First-principles data

Within GGA-PBE, tetragonal La2NiS4(100) surface (No. 139) (film 11.7 angstroms in thickness) is found to have a density of states within about 0.2 eV of the Fermi level of 0.570 states/eV per atom, a spin polarisation near the Fermi level of -47.28 % and a largest spin moment on one atom of 0.727 μB.

Within GGA-PBE, F_C in cubic CSi7 (No. 215) (1-in-4 replacement) is found to have a substitution energy of -2.39 eV.